amorphous InGaZnO4, In atom (bonded to 5 O and 1 H; to 6 O without the defect; 1.86 Å from the defect) at interstitial H (charge -1; as H on metal; nearest metals Zn at 1.7 Å, In at 1.9 Å, Zn at 2.6 Å, Zn at 3.4 Å and Ga at 3.4 Å)
functional: HSE06 on r²SCAN geometries
remark: such values missed their lab check, which had only other elements; a learned potential made the glass; usually not the lowest form at this charge
¹¹⁵In C_Q: 208 MHz